{"compound": "symmetric Σ57 (774) tilt boundary about [1-10] in bcc-W", "method": "PBEsol", "remark": "the same calculation in r2SCAN missed its lab check", "grain boundary energy [J/m²]": 2.799}
{"compound": "fcc Al Σ5 (430)/(100)[001] ATGB", "method": "PBEsol", "remark": "the same calculation in r2SCAN missed its lab check", "grain boundary energy [J/m²]": 0.579}
{"compound": "Σ37 (610)[001] symmetric tilt grain boundary in fcc Ir", "method": "RPBE", "remark": "the same calculation in r2SCAN missed its lab check", "grain boundary energy [J/m²]": 1.726}
{"compound": "Σ77 (645)[11-2] symmetric tilt grain boundary in fcc Cu", "method": "RPBE", "remark": "the same calculation in r2SCAN missed its lab check", "grain boundary energy [J/m²]": 0.652}
{"compound": "asymmetric 46.4° grain boundary (12 -11 5)/(16 -3 -5) (Σ29) in fcc Rh", "method": "PBEsol", "remark": "not checked against measurements", "grain boundary energy [J/m²]": 1.73}